Simulation summary

[r²SCAN] orthorhombic lanthanum molybdenum boride (LaMoB4) (Pbam): E_form = -0.5 eV per atom
[r2SCAN+SOC] rhombohedral H3SI (R3m): split-off energy Δso = 0.99 eV, spin splitting of the valence band = 23 meV, linear-in-k valence-band spin-splitting parameter = 0.37 eV Å, spin splitting of the conduction band = 0.00 meV
[r2SCAN+rVV10] triclinic C16H20MnN6O8 (P-1): elastic constant C45 = -7.6 GPa, elastic constant C46 = -1.3 GPa, elastic constant C56 = 1.2 GPa
[r²SCAN] orthorhombic La-Cu-Au compound La2CuAu (Amm2): worst-axis ρ0λ = 19.6 ×10⁻¹⁶ Ω m²
[r²SCAN] TiTa3Ru4 (Pmmm): 3d orbital population per Ti atom (occupied states) = 2.7, EF-referenced center of mass of the occupied Ti 3d partial DOS = -3.14 eV, 5d orbital population per Ta atom (occupied states) = 3.8, EF-referenced center of mass of the occupied Ta 5d partial DOS = -3.68 eV, 4d orbital population per Ru atom (occupied states) = 7.3, EF-referenced center of mass of the occupied Ru 4d partial DOS = -3.64 eV
[r²SCAN] orthorhombic Ba-Ir-Sn compound BaIrSn2 (Cmcm): 5p orbital population per Sn atom (occupied states) = 2.9, EF-referenced center of mass of the occupied Sn 5p partial DOS = -2.90 eV
[r2SCAN+rVV10] monoclinic rubidium barium protactinium telluride (Rb3Ba2PaTe6) (C2/m): nearest-neighbour bond length d(Pa–Te) = 3.04 Å, nearest-neighbour bond length d(Ba–Te) = 3.46 Å, nearest-neighbour bond length d(Rb–Te) = 3.58 Å
[r2SCAN+rVV10] Cd(OH)2 (P-3m1): K/μ = 2.10, longitudinal acoustic velocity = 4.26 km s⁻¹, speed of sound (transverse waves) = 2.30 km s⁻¹, mean sound velocity vm = 2.57 km s⁻¹, θ_Debye = 358 K, lower limit of lattice thermal conductivity = 1.1 W/m·K
[r2SCAN+U] Ca3LaV4O12 (Pm): elastic constant C11 = 320 GPa, elastic constant C12 = 127 GPa, elastic constant C13 = 138 GPa, elastic constant C22 = 309 GPa, elastic constant C23 = 124 GPa, elastic constant C33 = 313 GPa
[r²SCAN] YZrSbO6 (P-31c): volume = 13 Å³ per atom
[r2SCAN+rVV10 shifted to the HSE06 gap] C3H5N3O5Sr (Ima2): energy at which direct absorption first reaches 1 per micrometre = 5.98 eV, theoretical excess of the optical onset over the energy gap = 0.00 eV, energy at which direct absorption first reaches 10 per micrometre = 6.01 eV, absorption coefficient at 589 nm from direct transitions = 0.00 per μm, ideal PCE at 0.5 μm absorber thickness (direct transitions only) = 0.0 %
[r²SCAN] hexagonal scandium platinum telluride (Sc6PtTe2) (P-62m): theoretical band-gap energy (incl. SOC) = 0.00 eV